DFT results

r2SCAN ΔSCF on HSE06 geometries gives a Hf atom (bonded to 6 O at 2.01 to 2.22 Å; 4.2 Å from the defect's centre; 1.5 Å into the amorphous HfO2 from the interface) at interstitial O (charge -2; 0.3 Å into the amorphous SiO2 from the interface) in a stack of a-HfO2 on a-SiO2 (remark: atoms' shifts narrowly missed their lab check; one small model of the interface; includes a wider rearrangement of the stack; atoms move off their sites; the frozen core made Hf's shifts 21% too large in test molecules) a ΔEB(Hf 4f) relative to the same atom in the defect-free system of -0.28 eV.